Measurements on TiO2 (P42/mnm) find a band gap of 3.0 eV (rutile, bulk).
Q: What does HSEsol give for rutile (titanium(IV) oxide)?
A: The computed widest gap near the Fermi level is 3.300 eV and the computed gap between filled and empty levels is 3.300 eV.